1. β-Si3N4(0001) with 6.0 OH per nm² and 6.0 NH per nm², after exchanging 4.0 OH per nm² for Br, reaction OH(surface) + HBr(g) → Br(surface) + H2O(g), 1.50 nm² cell: HSE06//r²SCAN+rVV10 (remark: not checked against measurements; the starting surface has a lower form) average reaction energy from zero to this coverage 0.36 eV, average reaction energy from 2.0 per nm² to this coverage 0.37 eV
2. monoclinic ZrO2 in P21/c, No. 14, F_i–Nb_Zr, charge -2, spin 1, about C1 symmetry, nucleus: Nb with 7 O at 2.07 to 2.35 Å, part of the defect and with the most spin: DFT-HSE06 (remark: not checked against measurements) nuclear quadrupole coupling constant for niobium-93 -60.8 MHz, nuclear quadrupole coupling asymmetry η 0.56
3. transition state of the gas-phase oxidative addition Rh(C2H4)2(acac) + HF → RhH(C2H4)2(acac)F, singlet path; acac: acetylacetonate: ωB97X-D3(BJ) d(F–H) of the breaking bond 1.45 Å, Mayer bond order of the scissile fluorine–hydrogen bond 0.26, distance between the Rh and F atoms of the bond being made 2.12 Å, Mayer bond order (MBO) of the Rh–F bond being formed 0.42, distance between the Rh and H atoms of the bond being made 1.54 Å, Mayer bond order (MBO) of the Rh–H bond being formed 0.63
4. elementary step Rh(acac)3* → Rh(CH3C(O)CHC(CH2)O)(acac)2* + H* on Rh(211) with 5.6 Al nm⁻² preadsorbed, 1.78 nm² cell, acac: acetylacetonate: harmonic transition-state theory on optB88-vdW//rev-vdW-DF2 (remark: the same calculation in rev-vdW-DF2 missed its lab check on clean surfaces' barriers; may be too fast, as any rise to the separated fragments isn't counted) log10 of the rate constant of the forward reaction in s⁻¹ at 200 °C 9.0, log10 of the rate constant of the forward reaction in s⁻¹ at 300 °C 9.6, log10 of the rate constant of the forward reaction in s⁻¹ at 400 °C 10.1, log10 of the reactive sticking coefficient at 300 °C 0.0
5. IrO2 in P42/mnm, S migration by the interstitial mechanism, at rest S takes a site of O and pushes that atom out: PBEsol on rescaled r²SCAN geometries (remark: not checked against measurements) migration barrier for 3D diffusion without ZPE correction 2.27 eV, migration energy Em for three-dimensional diffusion including r2SCAN ZPE 2.24 eV
6. cubic Y2O3, Al_Y, on the Y site with 6 O neighbours at a mean 2.28 Å, net spin 0 μB at charge 0 and 1 μB at charge -1: HISS (remark: such values missed their lab check) Franck-Condon photoionization energy for electron release from charge -1 1.78 eV
7. gas-phase fragmentation of MgCl(NiPr2) into separated NiPr2⁺ (isomerized) and MgCl⁻ ions by inelastic electron scattering: B2GP-PLYP-D3(BJ)//ωB97X-D3(BJ) (remark: not checked against measurements) thermodynamic threshold energy at 0 K 6.19 eV
8. hexagonal NbN in P-6m2, No. 187, lithium diffusion via vacancies, on Nb's site, paired with a vacancy of Nb, rich limits set by the pure elements or spontaneous vacancies, ignoring other compounds: optB86b-vdW on r²SCAN geometries (remark: the same calculation in r2SCAN missed its lab check; diffusion in real samples may be far faster) Q with thermal equilibrium vacancies (Nb-rich limit) 5.35 eV, Q with thermal equilibrium vacancies (N-rich limit) 2.68 eV
9. beta-Ga2O3 in C2/m, Au on Ga's site, on the Ga site with 6 O neighbours at a mean 2.00 Å, net spin 0 μB at charge +2 and 1 μB at charge +1: HISS + one-dimensional multiphonon theory with HSE06 coupling (remark: from an extrapolated curve; other routes probably dominate; depends on where the coupling is taken; such values missed their lab check badly, and real capture can be far faster) direct MPE electron capture cross section at room temperature (initial charge +2) 1.7e-22 cm²
10. vacancy-compensated Y-doped Pca2₁ HfO2, Y on 12.5% of cation sites and vacancies on 3.12% of O sites, clamped to the polar phase's (111) plane at -2% biaxial strain, in its own lowest orientation, one quasi-random Hf28Y4O62 cell: r²SCAN+rVV10 cell volume divided by the number of cation sites 33.25 Å³, average in-plane stress (positive = tensile, negative = compressive) -6.2 GPa
11. gaseous CpH, name: cyclopentadiene: binary-encounter-Bethe (BEB) theory on G0W0 levels//ωB97X-D3(BJ) (remark: not checked against measurements) Maxwellian-averaged ionization rate coefficient at an electron temperature of 2 eV 4.2e-16 m³/s, Maxwellian-averaged ionization rate coefficient at an electron temperature of 3 eV 2.9e-15 m³/s, Maxwellian-averaged ionization rate coefficient at an electron temperature of 5 eV 1.8e-14 m³/s, Maxwellian-averaged ionization rate coefficient at an electron temperature of 10 eV 8.8e-14 m³/s
12. amorphous In-Ga oxide (In:Ga = 1:2), O atom (bonded to 2 In and 2 Ga at 1.86 to 2.55 Å), defect-free, quenched sample 8: LAK on r²SCAN geometries (remark: such values missed their lab check; a learned potential made the glass) ¹⁷O QCC (C_Q) 3.84 MHz